Simulation summary

When trigonal In₃Al₃As₂Sb₄ (space group P3m1) is calculated with TPSSh, the atomic volume is 30.1 Å3/atom.